{"formula": "the gas-phase dissociation (SiF3)2O⁺ → SiF3OSiF2⁺ (rearranged) + F", "case": "parent molecule: hexafluorodisiloxane", "xc": "ωB97M-V//ωB97X-D3(BJ)", "remark": "not checked against measurements", "ΔE of dissociation at 0 K [eV]": 2.09}
{"formula": "gas-phase cleavage of the parent ion SiF2Br⁺ into the fragment ion SiF2⁺ and atomic Br", "xc": "ωB97M-V//ωB97X-D3(BJ)", "remark": "not checked against measurements", "ΔE of dissociation at 0 K [eV]": 4.18}
{"formula": "gas-phase dissociation Mo(iPr)Cl5⁺ (rearranged) → Mo(iPr)Cl4 + Cl⁺", "xc": "ωB97M-V//ωB97X-D3(BJ)", "remark": "not checked against measurements", "ΔE of dissociation at 0 K [eV]": 7.78}
{"formula": "gas-phase dissociation SiMe2I⁺ → SiMe2⁺ + I", "xc": "ωB97M-V//ωB97X-D3(BJ)", "remark": "not checked against measurements", "ΔE of dissociation at 0 K [eV]": 3.38}
{"formula": "gas-phase cleavage of the parent ion LaOCl⁺ into the fragment ion LaCl⁺ and atomic O", "xc": "ωB97M-V//ωB97X-D3(BJ)", "remark": "not checked against measurements", "ΔE of dissociation at 0 K [eV]": 4.36}
{"formula": "gas-phase dissociation Nb(NtBu)H3⁺ (rearranged) → NbH3 + NtBu⁺ (rearranged)", "xc": "ωB97M-V//ωB97X-D3(BJ)", "remark": "not checked against measurements; unsure, as CCSD(T) disagrees; the double hybrid and the other functionals disagree; a structure keeps a stray imaginary mode", "ΔE of dissociation at 0 K [eV]": 4.31}
{"formula": "gas-phase reaction CHF2I⁻ (weakly bound complex) → CHFI⁻ + F", "xc": "ωB97M-V//ωB97X-D3(BJ)", "remark": "not checked against measurements", "ΔE of dissociation at 0 K [eV]": 4.56}
{"formula": "gas-phase dissociation RhCp(NMe3)⁺ → RhCp⁺ + NMe3", "xc": "ωB97M-V//ωB97X-D3(BJ)", "remark": "not checked against measurements", "ΔE of dissociation at 0 K [eV]": 2.17}
{"formula": "gas-phase dissociation GeMe3⁺ → GeMe2 + CH3⁺", "xc": "ωB97M-V//ωB97X-D3(BJ)", "remark": "not checked against measurements; a structure keeps a stray imaginary mode", "ΔE of dissociation at 0 K [eV]": 5.51}
{"formula": "gas-phase dissociation InH3(PMe3)⁺ (in loosely held pieces) → InH2(PMe3)⁺ + H", "xc": "ωB97M-V//ωB97X-D3(BJ)", "remark": "not checked against measurements", "ΔE of dissociation at 0 K [eV]": 1.45}
{"formula": "the gas-phase dissociation SiI2⁺ → SiI + I⁺", "xc": "ωB97M-V//ωB97X-D3(BJ)", "remark": "not checked against measurements", "ΔE of dissociation at 0 K [eV]": 4.38}
{"formula": "gas-phase cleavage of the parent ion SiH(NiPr2)⁺ into the fragment ion Si(NiPr2)⁺ and atomic H", "xc": "ωB97M-V//ωB97X-D3(BJ)", "remark": "not checked against measurements", "ΔE of dissociation at 0 K [eV]": 1.19}
{"formula": "gas-phase dissociation MoCp2(OH)⁺ → MoCp(OH) + Cp⁺", "xc": "ωB97M-V//ωB97X-D3(BJ)", "remark": "not checked against measurements", "ΔE of dissociation at 0 K [eV]": 5.92}
{"formula": "gas-phase dissociation AlCl2(NHMe)⁻ → AlCl(NHMe)⁻ + Cl", "xc": "ωB97M-V//ωB97X-D3(BJ)", "remark": "not checked against measurements", "ΔE of dissociation at 0 K [eV]": 3.90}
{"formula": "gas-phase dissociation Si2H6⁺ → SiH3⁺ + SiH3", "xc": "ωB97M-V//ωB97X-D3(BJ)", "remark": "not checked against measurements", "ΔE of dissociation at 0 K [eV]": 1.68}
{"formula": "gas-phase dissociation IrCp2⁺ → IrCp⁺ + Cp", "xc": "ωB97M-V//ωB97X-D3(BJ)", "remark": "not checked against measurements", "ΔE of dissociation at 0 K [eV]": 6.92}
{"formula": "the gas-phase dissociation RuCl(NH2)⁻ → RuCl⁻ + NH2", "xc": "ωB97M-V//ωB97X-D3(BJ)", "remark": "not checked against measurements", "ΔE of dissociation at 0 K [eV]": 3.62}
{"formula": "gas-phase dissociation MgCp2⁻ → MgCp + Cp⁻", "xc": "ωB97M-V//ωB97X-D3(BJ)", "remark": "not checked against measurements; the ion is at best metastable", "ΔE of dissociation at 0 K [eV]": 1.32}
{"formula": "splitting of a free, rearranged CHBrI2⁺ ion into neutral CHI2 and a singly charged bromine cation", "xc": "ωB97M-V//ωB97X-D3(BJ)", "remark": "not checked against measurements", "ΔE of dissociation at 0 K [eV]": 5.00}
{"formula": "gas-phase cleavage of the parent ion HfOBr2⁺ into the fragment ion HfBr2⁺ and atomic O", "xc": "ωB97M-V//ωB97X-D3(BJ)", "remark": "not checked against measurements", "ΔE of dissociation at 0 K [eV]": 4.53}
{"formula": "gas-phase dissociation SiMe(NH2)⁺ → Si(NH2)⁺ + CH3", "xc": "ωB97M-V//ωB97X-D3(BJ)", "remark": "not checked against measurements", "ΔE of dissociation at 0 K [eV]": 1.87}
{"formula": "gas-phase dissociation ZnCl(OMe)⁻ → ZnCl⁻ + OCH3", "xc": "ωB97M-V//ωB97X-D3(BJ)", "remark": "not checked against measurements", "ΔE of dissociation at 0 K [eV]": 2.04}
{"formula": "gas-phase dissociation NMe2⁺ → MeN=CH2⁺ + H", "case": "parent molecule: dimethylaminyl radical", "xc": "ωB97M-V//ωB97X-D3(BJ)", "remark": "not checked against measurements; a ground state's spin is unsure; the ion is taken intact, though it has a lower isomer", "ΔE of dissociation at 0 K [eV]": 1.62}
{"formula": "gas-phase dissociation SiMe(OEt)2⁺ → SiMe(OEt) + OEt⁺ (rearranged)", "xc": "ωB97M-V//ωB97X-D3(BJ)", "remark": "not checked against measurements", "ΔE of dissociation at 0 K [eV]": 3.78}